compound  system  method  remark  result
Si2Cl6 adsorbed on aminated monoclinic HfO2(001), with 3.8 bridging NH2 and 3.8 bridging OH per nm²  coverage 0.95 per nm², intact  r2SCAN+rVV10  the surface is metastable, as it has a lower form  deformation energy of the surface 1.23 eV; deformation energy of the adsorbate 2.88 eV; interaction energy of the deformed adsorbate and surface -5.76 eV; nonlocal dispersion term of the adsorption energy -0.77 eV
SiH2Cl2 adsorbed on the bare (100) facet of Ni  molecularly adsorbed at 1.04 per nm²  r2SCAN+rVV10  at best metastable, as a reacted form is lower in r2SCAN+rVV10  deformation energy of the surface 0.10 eV; deformation energy of the adsorbate 0.03 eV; interaction energy of the deformed adsorbate and surface -0.87 eV; nonlocal dispersion term of the adsorption energy -0.41 eV; zero-point energy change on adsorption 0.00 eV; highest harmonic wavenumber of the adsorbate 2259 cm-1